First-principles data

Formula	Space group	Theory	Result
trigonal ScMg₂Zn₃	P-3m1, trigonal	r2SCAN meta-GGA	dNN(Sc–Zn) 2.80 Å; dNN(Mg–Zn) 2.81 Å
orthorhombic Sc₂MgPt₂	Immm, orthorhombic	r2SCAN meta-GGA	dNN(Pt–Pt) 2.64 Å; dNN(Mg–Pt) 2.65 Å; dNN(Sc–Pt) 2.74 Å
tetragonal AgCdInF₆	P4₂nm, tetragonal	r2SCAN meta-GGA	dNN(In–F) 2.08 Å; dNN(Cd–F) 2.21 Å; dNN(Ag–F) 2.36 Å
monoclinic Ag₃Rh₂NpS₆	C2/m, monoclinic	r2SCAN meta-GGA	dNN(Rh–S) 2.40 Å; dNN(Ag–S) 2.50 Å; dNN(Np–S) 2.74 Å
trigonal AgZnAl	P3m1, trigonal	r2SCAN meta-GGA	dNN(Zn–Zn) 2.64 Å; dNN(Ag–Zn) 2.75 Å; dNN(Ag–Al) 2.77 Å
monoclinic Y₆BiP₂Se₃	C2/m, monoclinic	r2SCAN+rVV10	dNN(Y–P) 2.77 Å; dNN(Y–Se) 2.83 Å; dNN(Y–Bi) 3.00 Å
tetragonal BeAm₂Si₂O₇	P-42₁m, tetragonal	r2SCAN meta-GGA	dNN(Si–O) 1.61 Å; dNN(Be–O) 1.67 Å; dNN(Am–O) 2.46 Å
As	Cmce	r2SCAN+rVV10	dNN(As–As) 2.47 Å
trigonal Rb₃Bi(PO₄)₂	P-3m1, trigonal	r2SCAN meta-GGA	dNN(P–O) 1.51 Å; dNN(Bi–O) 2.34 Å; dNN(Rb–O) 2.70 Å
orthorhombic Fe₃Ir₃Ga₂	Pmmm, orthorhombic	r2SCAN meta-GGA	dNN(Fe–Fe) 2.55 Å; dNN(Ir–Ga) 2.57 Å; dNN(Fe–Ir) 2.58 Å
Rb3NaPa3Se8	R-3m	r2SCAN+rVV10	dNN(Pa–Se) 2.85 Å; dNN(Na–Se) 3.02 Å; dNN(Rb–Se) 3.40 Å
orthorhombic SrCaCuSi₃	Fmmm, orthorhombic	r2SCAN meta-GGA	dNN(Cu–Si) 2.28 Å; dNN(Ca–Si) 3.23 Å; dNN(Sr–Si) 3.26 Å
tetragonal FeRhIr₆	P4/mmm, tetragonal	r2SCAN meta-GGA	dNN(Fe–Ir) 2.69 Å; dNN(Ir–Ir) 2.69 Å; dNN(Rh–Ir) 2.70 Å
monoclinic C₈H₆Cu₂I₂N₂	P2₁/c, monoclinic	r2SCAN+rVV10	dNN(C–H) 1.08 Å; dNN(C–N) 1.32 Å; dNN(Cu–N) 1.98 Å; dNN(Cu–I) 2.59 Å
U2C2S	C2/c	r2SCAN meta-GGA	dNN(C–C) 1.37 Å; dNN(U–C) 2.26 Å; dNN(U–S) 2.86 Å
monoclinic Ca₂CuGa₂	C2/m, monoclinic	r2SCAN meta-GGA	dNN(Cu–Ga) 2.52 Å; dNN(Ca–Ga) 3.06 Å; dNN(Ca–Cu) 3.08 Å
Y3Ti3Rh9Si2	P-62m	r2SCAN meta-GGA	dNN(Rh–Si) 2.39 Å; dNN(Ti–Rh) 2.57 Å; dNN(Y–Rh) 2.94 Å
Bi2Cu2ZrO4Se2	I4/mmm	r2SCAN meta-GGA	dNN(Zr–O) 2.26 Å; dNN(Bi–O) 2.30 Å; dNN(Cu–Se) 2.49 Å
Ba6CuAu	P-31c	r2SCAN meta-GGA	dNN(Ba–Cu) 3.26 Å; dNN(Ba–Au) 3.28 Å
HoWO4Cl	C2/m	r2SCAN meta-GGA	dNN(W–O) 1.75 Å; dNN(Ho–O) 2.26 Å; dNN(Ho–Cl) 2.70 Å
orthorhombic YRhGa₂	Cmcm, orthorhombic	r2SCAN meta-GGA	dNN(Ga–Ga) 2.59 Å; dNN(Rh–Ga) 2.60 Å; dNN(Y–Rh) 2.85 Å
C13H11CoNO6	P-1	r2SCAN+rVV10	dNN(H–O) 0.97 Å; dNN(H–C) 1.08 Å; dNN(C–O) 1.24 Å; dNN(N–C) 1.34 Å; dNN(C–C) 1.38 Å; dNN(Co–O) 2.00 Å
C12H12Ho2N2O16	P-1	r2SCAN+rVV10	dNN(H–O) 0.97 Å; dNN(H–C) 1.09 Å; dNN(C–O) 1.25 Å; dNN(N–C) 1.33 Å; dNN(Ho–O) 2.23 Å
Mg4Rh2Ag3	P-3m1	r2SCAN meta-GGA	dNN(Mg–Rh) 2.72 Å; dNN(Mg–Ag) 2.73 Å
rhombohedral Am₃CmZr₄O₁₄	R-3m, rhombohedral	r2SCAN meta-GGA	dNN(Zr–O) 2.09 Å; dNN(Am–O) 2.31 Å; Cm–O nearest-neighbor distance 2.32 Å
tetragonal MnPt₂Au	I4/mmm, tetragonal	r2SCAN meta-GGA	dNN(Mn–Pt) 2.80 Å; dNN(Pt–Au) 2.80 Å
SrFeAl3	Pm-3m	r2SCAN meta-GGA	dNN(Fe–Al) 2.31 Å; dNN(Sr–Al) 3.27 Å
LaNiAgSn2	P4/nmm	r2SCAN meta-GGA	dNN(Ni–Sn) 2.50 Å; dNN(Ag–Sn) 2.81 Å; dNN(La–Sn) 3.40 Å
Ag2CrTe4	Imma	r2SCAN+rVV10	dNN(Cr–Te) 2.70 Å; dNN(Ag–Te) 2.72 Å
LaYMg6	P-6m2	r2SCAN meta-GGA	dNN(Mg–Mg) 3.23 Å; dNN(Y–Mg) 3.30 Å; dNN(La–Mg) 3.33 Å
Y6RuCu5	Cmmm	r2SCAN meta-GGA	dNN(Y–Cu) 2.95 Å; dNN(Y–Ru) 2.95 Å
CaIrSiN	P4/nmm	r2SCAN meta-GGA	dNN(Si–N) 1.67 Å; dNN(Ca–N) 2.31 Å; dNN(Ir–Si) 2.36 Å